Calculated properties

1. InAl2BP4 (P3m1): HSE06 (remark: doubtful: it includes the strain energy of another functional's geometry) formation energy from the elements -0.28 eV atom⁻¹
2. GaCuPtMg (F-43m, cubic): MS2 D(E) averaged from about 0.2 eV below to about 0.2 eV above E_F 0.297 states/eV per atom, ⟨v_F⟩ 10.78 10⁵ m/s
3. AgI (silver monoiodide) (Cmme, orthorhombic): HSE06+D3(BJ) lowest q = 0 optical phonon frequency ν_opt (minus sign if imaginary) -37.05 1/cm
4. AgGaC4P2N2 (Cmm2): PBEsol volume 26.9 Å³/atom
5. SnPb2Br6 (R-3m, rhombohedral): rVV10 K_0 19 GPa
6. NiAl5 (P4/mmm, tetragonal): PBEsol D(E) averaged from about 0.2 eV below to about 0.2 eV above E_F 0.404 states/eV per atom
7. Sc4N2O3 (C2/m, monoclinic): HSE06 calculated band gap 3.15 eV
8. chalcopyrite cadmium germanium diphosphide (I-42d, tetragonal), -2% (110) biaxial strain: MACE-MPA-0 (machine-learned potential) lowest q = 0 optical phonon frequency ν_opt (minus sign if imaginary) 54.41 1/cm
9. PdMoZr2 (Fm-3m, cubic): LDA (remark: without LO-TO splitting) highest Γ-point phonon frequency 204 1/cm
10. Zr2HfGeO8 (Cmm2, orthorhombic): DSH calculated band gap 5.21 eV
11. Cd2HgZnSe3S (Pmm2), -1.2% biaxial strain in the (001) plane: SCAN+rVV10 E_strained − E_unstrained 1.498 meV atom⁻¹, average of the two in-plane principal stresses (tension taken as positive) -0.717 GPa
12. 2H-tungsten(IV) sulfide (P6_3/mmc, hexagonal), uniaxial strain ∥ [1-100]: -1%: MACE-MPA-0+D3(BJ) (machine-learned potential) E_strained − E_unstrained 1.434 meV atom⁻¹, tension-positive uniaxial stress -2.581 GPa
13. MoNa2F5 (P4/mmm, tetragonal): PBEsol (remark: not the ground state) net spin moment 0.38 μB/atom
14. Ba2Ga3Si (P-6m2): HSE06 volume 28.0 Å³/atom
15. SnKBrI2 (P2_1/m, monoclinic): optB88-vdW (remark: without LO-TO splitting) highest Γ-point phonon frequency 186 1/cm
16. Nb2TiB6 (R-3m, rhombohedral): PBEsol K_0 292 GPa
17. SnIn2Rh2 (P-3m1, trigonal), -3% (0001) biaxial strain: optB86b-vdW (remark: doubtful) E_strained − E_unstrained 23.57 meV atom⁻¹
18. Hf2Co (I4/mcm): TPSS (remark: doubtful: it includes the strain energy of another functional's geometry) formation energy from the elements -0.30 eV atom⁻¹
19. WTi2Ta3 (Cmmm, orthorhombic): r2SCAN+SOC D(E) averaged from about 0.2 eV below to about 0.2 eV above E_F 1.202 states/eV per atom
20. Ni2VCa2 (C2/m, monoclinic): LDA D(E) averaged from about 0.4 eV below to about 0.4 eV above E_F 1.031 states/eV per atom, largest atomic spin magnetic moment 1.415 Bohr magnetons
21. CdBeSeTe (Pmm2, orthorhombic), +0.5% (100) biaxial strain: optPBE-vdW volume 26.4 Å³/atom
22. LuYKF7 (Amm2, orthorhombic): AM05 effective mass of electrons 0.58 m₀
23. delafossite LaCuO2 (R-3m), +2.4% biaxial strain in the (0001) plane, other dimensions held: r²SCAN lowest q = 0 optical phonon frequency ν_opt (minus sign if imaginary) 107.3 1/cm
24. B4P3Sb (Amm2), +1.5% uniaxial strain along [001], other dimensions held: HSE06 calculated band gap 0.98 eV
25. Zn4S3Te (P-4m2): PBEsol calculated smallest direct gap 1.140 eV
26. Al2Au2SeS3 (P1, triclinic): HSE06 largest normal-mode wavenumber at the simulation cell's Brillouin-zone center 435.2 1/cm, ΔH_mix relative to AuAlS2 (P2/c) and AuAlSe2 (P2/c) 8.204 meV atom⁻¹
27. Cs3TaS2Se2 (Fmm2), -1% biaxial strain in the (001) plane: r²SCAN calculated band gap 2.90 eV
28. Zn4SeS3Cl4 (P1): PBEsol static dielectric constant ε_0 7.4
29. GaFe2B2 (Cmmm, orthorhombic): HSE06 calculated band gap 0.00 eV
30. GaAlSrS2Se2 (Ama2, orthorhombic): PET-OMat-S (machine-learned potential) G_Hill 18.61 GPa, polycrystalline Young's modulus (Hill) 46.73 GPa, largest normal-mode wavenumber at the simulation cell's Brillouin-zone center 432.0 1/cm, ΔH_mix relative to SrGa2S2Se2 (Cccm) and SrAl2S2Se2 (Cccm) 0.687 meV atom⁻¹, VRH Poisson's ratio 0.255, v_L (polycrystal) 3.915 km s⁻¹
31. Zn4S2SeTe (I-42m, tetragonal): vdW-DF3-opt2 calculated band gap 1.14 eV
32. BeZn4SeTe4 (Imm2), -0.75% biaxial strain in the (001) plane: r²SCAN static dielectric constant ε_0 10.2